Q: What does B2GP-PLYP-D3(BJ)//ωB97X-D3(BJ) give for the gas-phase dissociative ionization e⁻ + SiH3(NEtMe) → SiH2(NEtMe) + H⁺ + 2 e⁻ (remark: not checked against measurements)?
A: The thermodynamic energy threshold E_thr at 0 K is 17.27 eV.

Task: estimate the r2SCAN ΔSCF on HSE06 geometries result for a Si atom (bonded to 3 Si at 2.35 to 2.42 Å; 2.1 Å from the defect's centre; 4.9 Å into the Si from the interface) at a Si vacancy (charge -2; 4.8 Å into the Si from the interface) in a stack of SiO2-covered Si(110) (remark: atoms' shifts narrowly missed their lab check; one small model of the interface; the frozen core made Si's shifts 12% too large in test molecules).
Answer: Si 2p BE shift (zero at the mean line inside defect-free Si) -1.02 eV

Q: What does r2SCAN-D4//ωB97X-D3(BJ) give for the gas-phase dissociative electron attachment e⁻ + Hf(NH2)2(NMe2) → Hf(NH2)2 + NMe2⁻ (remark: not checked against measurements; the spin-orbit correction may lower a closed shell slightly too much)?
A: The thermodynamic energy threshold E_thr at 0 K is 3.71 eV.

Q: What does LAK with a full core hole on r2SCAN geometries give for an O atom (of a hydroxyl; neighbours Ga at 1.84 Å (which has 4 O), Zn at 2.00 Å (4 O); H at 0.982 Å; 0.98 Å from the defect) at interstitial H (charge +1; as a hydroxyl; nearest metals Ga at 2.3 Å, Zn at 2.6 Å, Zn at 2.8 Å, Ga at 3.3 Å and In at 3.5 Å) in InGaZnO4 in a low-density amorphous state at 5.24 g/cm³ (broadening of 1 eV, energy axis shifted so the ZnO peak matches experiment) (remark: such values missed their lab check; a learned potential made the glass)?
A: The oxygen K-edge photoabsorption onset (defined by σ reaching 0.25 Mb) is 533.97 eV, the O K-edge XAS intensity-weighted average energy (IWAE, 528–548 eV) is 539.28 eV and the energy of the sole O K-edge XANES peak is 537.9 eV.

Q: What does HSE06 on r2SCAN+rVV10 geometries give for rock salt AlN with In on 16.7% of the cation sites (stress-free, one quasi-random Al40In8N48 cell) (remark: not checked against measurements)?
A: The valence band top measured from that of the wurtzite phase, using anion alignment is 0.47 eV and the conduction-band offset relative to the wurtzite phase, aligned at the anions is 1.34 eV.

Q: What does PBEsol ΔSCF on r2SCAN+rVV10 geometries give for a Cl atom (bonded to Hf; one of 2 alike) of intact adsorbed HfCl4 on bare InP(110) (coverage 0.68 per nm²) (remark: its lab check passed, but had no case like this)?
A: The Cl 2p3/2 XPS binding energy referred to the vacuum level of the surface before adsorption and calibrated to a single measured peak is 203.61 eV.

Q: What does PBE0-D3(BJ)//ωB97X-D3(BJ) give for Cl⁻ production by DEA to gas-phase GaCl(AsH3) with Ga(AsH3) as the neutral fragment (remark: not checked against measurements)?
A: The thermodynamic energy threshold E_thr at 0 K is 1.11 eV.

Task: estimate the PBEsol (partly with r2SCAN force constants) + T-matrix and Boltzmann transport result for the Br_C defect in cubic diamond (carbon) (q = +1, defect density 1×10²⁰ cm⁻³, without phonon-carrier scattering) (remark: the same calculation in r2SCAN missed its lab check on dopants that give free carriers; from a small supercell, whose images affect the defect strongly; the force constants are rough).
Answer: mean inverse phonon lifetime at 4 THz from defect-induced force-constant changes alone 1.6 ns⁻¹, mean inverse phonon lifetime at 6 THz from defect-induced force-constant changes alone 11 ns⁻¹, mean inverse phonon lifetime at 8 THz from defect-induced force-constant changes alone 54 ns⁻¹, mean inverse phonon lifetime at 12 THz from defect-induced force-constant changes alone 240 ns⁻¹, mean inverse phonon lifetime at 16 THz from defect-induced force-constant changes alone 150 ns⁻¹ and mean inverse phonon lifetime at 24 THz from defect-induced force-constant changes alone 98 ns⁻¹

Task: estimate the HSE06 on r2SCAN+rVV10 geometries result for tetragonal (P42/nmc) ZrO2 with Al on 6.25% of the cation sites, Sc on 6.25% of the cation sites and compensating vacancies on 3.12% of the O sites (stress-free, one quasi-random Zr28Al2Sc2O62 cell) (remark: the same calculation in r2SCAN+rVV10 missed its lab check; a more distorted form of the stress-free polar phase is lower; the tetragonal cell is distorted, and is tetragonal only on average).
Answer: relative energy (polar Pca2_1 phase = 0) -38.6 meV per formula unit

Q: What does B2GP-PLYP-D3(BJ)//ωB97X-D3(BJ) give for the gas-phase dissociative electron attachment e⁻ + LaMe2 → LaMe⁻ + CH3 (remark: not checked against measurements; spin-contaminated)?
A: The thermodynamic energy threshold E_thr at 0 K is 1.97 eV.

Q: What does r2SCAN on r2SCAN+rVV10 geometries give for one HF molecule in porous organosilicate glass (SiCOH) with a CH3:Si ratio of 2:3 (Si27C18O45H54 model) (lowest-energy solute site in one amorphous cell, centred 2.24 Å from the nearest atom of the solute-free host, minimum solute–host separation r(H–O) = 1.64 Å) (remark: not checked against measurements; the glass is a bond-switching model)?
A: The solution energy (relative to the free gas, negative if bound) is -0.43 eV.

Q: What does PBEsol ΔSCF on r2SCAN+rVV10 geometries give for a C atom (bonded to 2 C and N) of intact adsorbed aniline on fluorinated monoclinic HfO2(-111) with a surface F density of 18.3 × 10¹⁴ cm⁻² (adsorbate coverage of 0.76 per nm²) (remark: not checked against measurements; the surface is metastable, as it has a lower form; a bond of the surface opens)?
A: The C 1s XPS chemical shift with respect to aniline in the gas phase (C bonded to N and 2 C) is 0.72 eV.

Q: What does RPBE ΔSCF on r2SCAN+rVV10 geometries give for a surface Rh atom (bonded to H and 9 Rh; level with the adsorbate-free surface's top heavy atom; one of 2 alike) beside reacted SiH2I2 (split into SiH (on Rh), H (on Rh) and 2 × I (on Rh)) on adsorbate-free Rh (111) facet (adsorbate coverage of 1.01 per nm²) (remark: its lab check passed, but had no case like this; other products may be lower)?
A: The binding energy Eb of the rhodium 3d5/2 level with respect to the Fermi energy after calibration to one experimental line is 306.74 eV and the rhodium 3d5/2 core-electron binding energy shift (ΔCEBE) from the same level in the substrate is -0.48 eV.

Task: estimate the r2SCAN+rVV10 result for the reaction MoO2Br2 → MoO2Br* + Br* at a full inhibitor layer of (dimethylamino)trimethylsilane (bound by SiMe3(NMe2) → SiC5H14N* + ½ H2; 2.0 per nm²), less one molecule per cell, on bare (110) face of molybdenum (1.54 nm² supercell) (remark: not checked against measurements; other bonds change too).
Answer: reaction energy before product desorption, relative to the separated reactants -5.96 eV

Task: estimate the harmonic transition-state theory on RPBE//rev-vdW-DF2 result for the reaction TiBr2* → TiBr* + Br* on Al-terminated γ-TiAl(110) (remark: may include the slab's own magnetism).
Answer: decadic logarithm of the forward rate coefficient in s⁻¹ at 200 °C 4.2, decadic logarithm of the forward rate coefficient in s⁻¹ at 300 °C 5.6 and decadic logarithm of the forward rate coefficient in s⁻¹ at 400 °C 6.6

Q: What does DFT (LDA) give for yttrium- and silicon-doped Pca2_1 ZrO2 with the two dopants on 6.25% and 3.12% of the cation sites respectively and 1.56% of the O sites vacant for charge compensation (σ = 0, Zr29Y2SiO63 SQS (one configuration), lowest path found for P reversal of 32 f.u., no constraint on the path) (remark: not checked against measurements; its saddle is one of uniform reversal)?
A: The polarization switching barrier is 32.8 meV per formula unit.